Computed values

Calculations on the F-P pair (F_{C}–P_{Si}) in 4H-SiC (space group P63mc) (4H polytype, charge 0, on the Si site with 4 C at 1.89 to 1.90 Å and the C site with 4 Si at 1.89 Å) with r2SCAN meta-GGA (remark: such values missed their lab check) yield an initial-state C 1s core-level shift ΔEB with respect to the perfect crystal for the atom at 3.8 Å from the defect centre of -0.09 eV, an initial-state Si 2p core-level shift ΔEB with respect to the perfect crystal for the atom at 4.1 Å from the defect centre of -0.02 eV, an initial-state Si 2p core-level shift ΔEB with respect to the perfect crystal for the atom at 4.2 Å from the defect centre of 0.05 eV and an initial-state C 1s core-level shift ΔEB with respect to the perfect crystal for the atom at 5.1 Å from the defect centre of 0.27 eV.

With r2SCAN meta-GGA, we obtain for the O-Sn pair (O_{C}–Sn_{C}) in C (space group Fd-3m) (q = 0) (remark: such values missed their lab check) a mean initial-state C 1s binding energy shift of 2 atoms at 2.9 Å from the defect centre, relative to the pristine crystal of 0.14 eV, an average initial-state C 1s core-level shift (CLS, binding-energy scale) from pristine bulk for 2 atoms in the shell 3.0 Å from the defect center, lower in value of the shell's 2 environments of -0.10 eV, a C 1s BE(defective) − BE(pristine), initial state only, single atom, higher-valued of 2 kinds of site at 3.0 Å from the defect centre of 0.21 eV and an initial-state C 1s core-level shift ΔEB with respect to the perfect crystal for the atom at 3.3 Å from the defect centre of 0.23 eV.